First-principles data

When the reaction Hf-O + H2S → Hf-SH + H-O of one molecule with one Hf-O bond in amorphous phase of HfSiO4 (at one 2.09 Å bond picked for a low transition state, with the attacked Hf bonded to 6 O, and the leaving O to 3 Hf at angles of 97° and 151° to the bond) is calculated with PBE0-D3(BJ) on r2SCAN+rVV10 geometries (remark: a learned potential made the glass), the calculated Eg (Γ point, unreacted cell without the molecule) is 6.72 eV and the calculated Eg (supercell, Γ, pre-reaction complex) is 6.64 eV. We ran PBE0-D3(BJ) on r2SCAN+rVV10 geometries on the reaction Ga-O + NH3 → Ga-NH2 + H-O of one molecule with one Ga-O bond in amorphous InGaZnO4 (at one 1.84 Å bond picked as typical, with the attacked Ga bonded to 4 O, and the leaving O to 2 Ga and 1 Zn at angles of 111° and 113° to the bond) (remark: a learned potential made the glass) and found that its calculated Eg (Γ point, unreacted cell without the molecule) is 3.24 eV and its calculated Eg (supercell, Γ, pre-reaction complex) is 3.15 eV. When the reaction S-S + H2O → S-OH + H-S of one molecule with one S-S bond in amorphous phase of GeS2 (at one 2.06 Å bond picked for a low transition state, with the attacked S bonded to 1 S and 1 Ge, and the leaving S to 1 S and 1 Ge at an angle of 106° to the bond) is calculated with r2SCAN+rVV10 (remark: a learned potential made the glass), the calculated Eg (Γ point, unreacted cell without the molecule) is 1.50 eV, the calculated Eg (supercell, Γ, pre-reaction complex) is 1.52 eV, the calculated electronic gap of the cell at k = 0 in the transition state (TS) is 1.29 eV and the calculated product-state energy gap of the cell at the Gamma point is 1.55 eV. We ran PBE0-D3(BJ) on r2SCAN+rVV10 geometries on the reaction Si-O + H2 → Si-H + H-O of one molecule with one Si-O bond in amorphous Si44O66 (SiOₓ, x = 1.5) (at one 1.6 Å bond picked as typical, with the attacked Si bonded to 4 O, and the leaving O to 2 Si at an angle of 156° to the bond) (remark: the glass is a bond-switching model; the attacked bond doesn't fully break; a higher saddle may lie on the way) and found that its calculated electronic gap of the cell at k = 0 in the transition state (TS) is 4.47 eV. When the reaction Ta-O + HBr → Ta-Br + H-O of one molecule with one Ta-O bond in amorphous phase of Ta2O5 (at one 1.81 Å bond picked as typical, with the attacked Ta bonded to 5 O, and the leaving O to 2 Ta at an angle of 141° to the bond) is calculated with r2SCAN+rVV10 (remark: a learned potential made the glass; the molecule splits at another bond first; the attacked bond doesn't fully break; the search may have missed a lower form), the calculated product-state energy gap of the cell at the Gamma point is 3.70 eV. When the reaction Si-O + CH3OH → Si-OCH3 + H-O of one molecule with one Si-O bond in amorphous Si28B6P4O75 (BPSG, 3 B : 2 P : 14 Si) (at one 1.66 Å bond picked for a low transition state, with the attacked Si bonded to 4 O, and the leaving O to 1 P and 1 Si at an angle of 123° to the bond) is calculated with PBE0-D3(BJ) on r2SCAN+rVV10 geometries (remark: the glass is a bond-switching model), the calculated Eg (Γ point, unreacted cell without the molecule) is 7.81 eV, the calculated Eg (supercell, Γ, pre-reaction complex) is 6.58 eV and the calculated product-state energy gap of the cell at the Gamma point is 7.65 eV. We ran PBE0-D3(BJ) on r2SCAN+rVV10 geometries on the reaction Hf-O + NH3 → Hf-NH2 + H-O of one molecule with one Hf-O bond in amorphous phase of La2Hf2O7 (at one 2.02 Å bond picked as typical, with the attacked Hf bonded to 6 O, and the leaving O to 2 Hf and 1 La at angles of 104° and 138° to the bond) (remark: a learned potential made the glass) and found that its calculated Eg (Γ point, unreacted cell without the molecule) is 5.87 eV and its calculated Eg (supercell, Γ, pre-reaction complex) is 5.95 eV. We ran PBE0-D3(BJ) on r2SCAN+rVV10 geometries on the reaction Mg-O + HCl → Mg-Cl + H-O of one molecule with one Mg-O bond in amorphous MgSiO3 (at one 3.71 Å bond picked for a low transition state, with the attacked Mg bonded to 5 O, and the leaving O to 2 Si and 1 Mg at angles of 66°, 116° and 143° to the bond) (remark: a learned potential made the glass; the molecule falls apart with no barrier; the attacked bond doesn't fully break) and found that its calculated product-state energy gap of the cell at the Gamma point is 6.33 eV. We ran PBE0-D3(BJ) on r2SCAN+rVV10 geometries on the reaction Ga-O + HF → Ga-F + H-O of one molecule with one Ga-O bond in amorphous phase of Ga2O3 (at one 1.79 Å bond picked for a low transition state, with the attacked Ga bonded to 4 O, and the leaving O to 2 Ga at an angle of 103° to the bond) (remark: a learned potential made the glass) and found that its calculated Eg (Γ point, unreacted cell without the molecule) is 4.58 eV and its calculated Eg (supercell, Γ, pre-reaction complex) is 4.60 eV. When the reaction Si-Si + HCl → Si-Cl + H-Si of one molecule with one Si-Si bond in a-Si:H with C_H = 10 at.% (simulation cell: H12Si108) (at one 2.41 Å bond picked as typical, with the attacked Si bonded to 4 Si, and the leaving Si to 4 Si at angles of 90°, 107° and 118° to the bond) is calculated with PBE0-D3(BJ) on r2SCAN+rVV10 geometries (remark: a learned potential made the glass), the calculated Eg (Γ point, unreacted cell without the molecule) is 2.44 eV, the calculated Eg (supercell, Γ, pre-reaction complex) is 2.47 eV and the calculated product-state energy gap of the cell at the Gamma point is 2.46 eV. When the reaction Zn-O + HF → Zn-F + H-O of one molecule with one Zn-O bond in amorphous phase of Zn2SiO4 (at one 2.01 Å bond picked for a low transition state, with the attacked Zn bonded to 4 O, and the leaving O to 1 Si and 3 Zn at angles of 106°, 112° and 113° to the bond) is calculated with PBE0-D3(BJ) on r2SCAN+rVV10 geometries (remark: a learned potential made the glass), the calculated Eg (Γ point, unreacted cell without the molecule) is 4.84 eV. When the reaction La-O + NH3 → La-NH2 + H-O of one molecule with one La-O bond in amorphous phase of La2Si2O7 (at one 2.64 Å bond picked as typical, with the attacked La bonded to 8 O, and the leaving O to 1 Si and 3 La at angles of 94°, 98° and 113° to the bond) is calculated with PBE0-D3(BJ) on r2SCAN+rVV10 geometries (remark: a learned potential made the glass), the calculated Eg (Γ point, unreacted cell without the molecule) is 6.96 eV and the calculated Eg (supercell, Γ, pre-reaction complex) is 7.08 eV.